At the transition-state theory on ωB97M-V//r2SCAN+rVV10 level, the reaction O-H* + Ru(EtCp)2 → O-Ru(EtCp)* + EtCpH (Ru(EtCp)2 = bis(ethylcyclopentadienyl)ruthenium) at a full inhibitor layer of benzoic acid (bound by PhCOOH + OH* → C7H5O2* + H2O; 3.4 per nm²), less one molecule per cell, on a-SiO2 slab with 4.1 surface OH per nm² (surface cell area 1.45 nm², p = 10 Pa) (remark: not checked against measurements; one patch of a glass that a learned potential made; the slab has a lower form; with estimated vibrations) shows an Arrhenius activation energy Ea with the adsorbed state as initial state, T = 250 °C of 3.94 eV, a log10 k_fwd (k_fwd in s⁻¹, adsorbed reactant) at 250 °C of -26.9, a log10 of the reverse rate constant in s⁻¹ at 250 °C of 5.9 and a log10 of the reaction probability at 250 °C of -32.7. At the transition-state theory on rev-vdW-DF2//r2SCAN+rVV10 level, the reaction [C8H17S]* + HfCp(NMe2)3 → NMe2* + [C8H17S]Hf(C5H5)(NMe2)2 (HfCp(NMe2)3 = (cyclopentadienyl)tris(dimethylamido)hafnium) at a full inhibitor layer of 1-octanethiol (bound by OctSH + OH* → C8H17S* + H2O; 4.2 per nm²), less one molecule per cell, on a-HfO2 slab with 6.7 surface OH per nm² (surface cell area 1.19 nm², p = 10 Pa) (remark: not checked against measurements; from a constrained structure, not a true saddle; one patch of a glass that a learned potential made; with estimated vibrations) shows an Arrhenius activation energy Ea with the adsorbed state as initial state, T = 250 °C of 1.36 eV, a log10 k_fwd (k_fwd in s⁻¹, adsorbed reactant) at 250 °C of -5.0, a log10 of the reverse rate constant in s⁻¹ at 250 °C of 3.6 and a log10 of the reaction probability at 250 °C of -17.7.